Calculated properties

Crystal	System	Method	Mo–H bond length of the newly formed bond in the product [angstrom]
hydroxylated monoclinic ZrO2(-111), with 4.5 bridging OH per nm², carrying the product of O-H* + MoCp2H2 → O-MoH2(C5H5)* + CpH	reaction MoH2(C5H5)* + H2 → MoH3* + CpH, surface cell area 1.33 nm²	r2SCAN+rVV10	1.77